When a free-standing 2.96 nm thick (110) film of Rh (space group Fm-3m) (22 atomic layers, 300 K, current along [001]) is calculated with PBEsol + non-self-consistent spin-orbit coupling on rescaled r2SCAN geometries (remark: not checked against measurements; functionals differ widely on its moments), the Sharvin conductance per unit width is 51.8 G₀/nm, the conductance per unit cross-section in the ballistic limit is 1.36 ×10¹⁵ S/m², the ballistic conductance per unit area relative to bulk is 0.582 and the σ/σ_bulk in the constant relaxation time approximation with τ = τ_bulk is 0.350. When Mg on Ga's site next to S on O's site in β-Ga2O3 (space group C2/m) (in its lowest form at each charge) is calculated with HSE (remark: not checked against measurements), the relaxation volume ΔV_rel of the +1 charge state, Fermi energy at the valence band edge is 12.4 Å3, the relaxation volume of the defect with charge +1, electron chemical potential at the CBM is 19.8 Å3, the gradient of formation energy against tensile biaxial strain, (001) plane, charge +1, p-type limit (EF at VBM) is -136 meV/% and the strain sensitivity of the charged-state formation energy at the VBM, q = +1, uniaxial tensile stress along [100], signed per unit tensile strain is 15 meV/%. We ran binary-encounter-Bethe (BEB) theory on G0W0 levels//ωB97X-D3(BJ) on gaseous La(CF3)2 (name: bis(trifluoromethyl)lanthanum) (remark: not checked against measurements) and found that its electron-impact ionisation rate coefficient for Maxwellian electrons at kT = 2 eV is 1.5e-15 m³/s, its electron-impact ionisation rate coefficient for Maxwellian electrons at kT = 3 eV is 6.2e-15 m³/s, its electron-impact ionisation rate coefficient for Maxwellian electrons at kT = 5 eV is 2.5e-14 m³/s and its electron-impact ionisation rate coefficient for Maxwellian electrons at kT = 10 eV is 1.1e-13 m³/s. We ran r²SCAN on F located at the Σ5 (001) twist grain boundary of fcc Cu (most stable site, one solute atom per 0.64 nm²) and found that its d_min(F-Cu) at the F solute is 2.02 Å, its Bader charge of solute F is -0.76 e and its V_Voronoi of the F solute is 12.5 Å3. We ran r²SCAN on a Zn atom (bonded to 4 O and 1 H; to 5 O without the defect; 2.16 Å from the defect) at an O vacancy holding one H (charge +1; as H on metal; the missing O was bonded to 1 In and 3 Zn; nearest metals In at 1.8 Å, Zn at 2.1 Å, Zn at 2.2 Å, Zn at 2.2 Å and In at 3.3 Å) in a-InZnO (In:Zn = 1:3) (remark: such values missed their lab check; a learned potential made the glass) and found that its C_Q(⁶⁷Zn) is -18.1 MHz and its electric-field-gradient (EFG) asymmetry η is 0.67. We ran HSE06 on r2SCAN geometries on an O vacancy holding one H (charge 0; as H on metal; the missing O was bonded to 1 In and 3 Zn; nearest metals Zn at 1.9 Å, Zn at 2.1 Å, Zn at 2.3 Å, In at 2.5 Å and Ga at 3.7 Å) in amorphous phase of InGaZnO4 (270 K/ps quench) (remark: not checked against measurements; a learned potential made the glass; the structure isn't a minimum in HSE06; this form is never the stable one in HSE06) and found that its In, Ga and H hyperfine-induced ESR width (SD of the full spectrum about its centre) is 563.4 mT, its overall ESR hyperfine broadening from In, Ga and H nuclei (standard deviation σ, single dominant nucleus excluded) is 29.2 mT and its spin participation ratio (as a fraction of a cell of about 170 atoms) is 0.028. We ran r2SCAN+rVV10//rev-vdW-DF2 on the reaction Ti(CH3CH(CH3)O)(CH3C(CH3)O)* → Ti(CH3CH(CH3)O)* + CH3C(CH3)O* on Si/Ti-terminated Ti5Si3(0001) (remark: the same calculation in rev-vdW-DF2 missed its lab check; run without spin, with rev-vdW-DF2's change with spin added; the program warned about an electronic state; the saddle has no imaginary mode on a rigid slab) and found that its forward activation barrier from the adsorbed reactant is 0.54 eV. We ran r2SCAN-D4/SMD//B3LYP-D4 on the Zr–O cleavage reaction ZrF3–OSi(OH)3 + HF + H3O⁺ in water (zirconium silicate cluster model) (3 further explicit waters, etchant at 1 mol/L, its parts already together, a path on which the metal first binds the new group) (remark: this method missed its lab check; in ωB97M-V/SMD it lies below a neighboring minimum, so is no barrier from that side; includes the metal's uptake of water; the metal may hold too few waters; forms with a further bridge, which can be much lower, were left out) and found that its Gibbs energy ΔG of transition state 2 (transfer of hydrogen) relative to the infinitely separated reactants at 25 °C is -24.8 kJ/mol. When the aqueous oxidation of the Ge-Ge bond of GeH2(GeH3)-GeH3 (a cluster model of germanium) by H2O2 (no further explicit waters, etchant at 1 mol/L, one-step oxidation) is calculated with ωB97M-V/C-PCM//B3LYP-D4 (remark: this method missed its lab check; a closed shell was kept, though an open one is lower; probably too high, as this functional overestimates saddles with a long O-O bond), the GTS − G_reactants (separated reactants) for making 2 Ge-O bonds, breaking Ge-Ge and O-O and transferring H, at 25 °C is 193.5 kJ/mol. When carbon grain-boundary diffusion along the CSL Σ5 (210)[001] symmetric tilt boundary in face-centred cubic silver is calculated with r²SCAN (remark: this method missed its lab check), the activation energy for diffusion along [001] (including any defect formation energy) is 0.31 eV, the activation energy for diffusion along [1-20] (including any defect formation energy) is 0.41 eV, the change in diffusion activation energy from bulk to boundary (direction of lowest activation energy) is -0.53 eV and the difference between grain-boundary and bulk activation energies plus segregation energy (lowest-barrier direction) is -0.87 eV. When initially bare hexagonal La2O3(0001), after adsorbing 11.6 HBr per nm² (1.20 nm² cell) is calculated with r2SCAN+rVV10 (remark: a rebuilt layer, which a real surface needn't reach; from a provisional projection), the avg. ICOHP(O–La) before modification (intact back bonds, lifted surface O bound to 1 added H) is -3.50 eV and the mean ICOHP per surviving O–La back bond on the modified surface (lifted surface O bonded to 1 of the added H atoms) is -2.81 eV. We ran harmonic transition-state theory on optB88-vdW//rev-vdW-DF2 on Ru(acac)2(CO)2* → Ru(CH3C(O)CHC(CH2)O)(acac)(CO)2* + H* on B-modified Ru(10-15) (B coverage 10.6 nm⁻²) (1.69 nm² cell, acac: acetylacetonate) (remark: the same calculation in rev-vdW-DF2 missed its lab check on clean surfaces' barriers; the surface itself rearranges; the search may have missed a lower arrangement of the layer; may be too fast, as any rise to the separated fragments isn't counted) and found that its log₁₀ of the forward rate constant kf (s⁻¹) at 200 °C is 8.7, its log₁₀ of the forward rate constant kf (s⁻¹) at 300 °C is 9.4 and its log₁₀ of the forward rate constant kf (s⁻¹) at 400 °C is 10.0.